Computed values

r2SCAN+rVV10 predicts that an isolated In adatom at the A-type step (square microfacet) of Co(0001) has an E$_{step}$ − E$_{terrace}$ (adatom at the lower step edge) of -0.498 eV. RPBE gives an isolated Pd adatom at the B-type step (triangular microfacet) on Ti(0001) an E$_{step}$ − E$_{terrace}$ (adatom at the lower step edge) of -0.210 eV. r2SCAN+rVV10 gives an isolated Au adatom at the B-type step (triangular microfacet) on Pt(111) (remark: the slab's magnetism may be an artefact) an E$_{step}$ − E$_{terrace}$ (adatom at the lower step edge) of -0.728 eV. r2SCAN+rVV10 gives an isolated Pt adatom at the A-type step (square microfacet) of Cu(111) (remark: the adatom is metastable, as it's lower once it enters or rearranges the surface) an E$_{step}$ − E$_{terrace}$ (adatom at the lower step edge) of -1.101 eV. RPBE gives an isolated Sb adatom at the B-type step (triangular microfacet) on Rh(111) an E$_{step}$ − E$_{terrace}$ (adatom at the lower step edge) of -0.575 eV. RPBE gives an isolated Zn adatom at the B-type step (triangular microfacet) on Pd(111) (remark: the slab's magnetism may be an artefact) an E$_{step}$ − E$_{terrace}$ (adatom at the lower step edge) of -0.558 eV. r2SCAN+rVV10 gives an isolated Mg adatom at the A-type step (square microfacet) of Hf(0001) (remark: the slab's magnetism may be an artefact) an E$_{step}$ − E$_{terrace}$ (adatom at the lower step edge) of -0.391 eV. PBEsol predicts that a single Ni adatom at a close-packed step of Nb(110) has an E$_{step}$ − E$_{terrace}$ (adatom at the lower step edge) of -0.592 eV.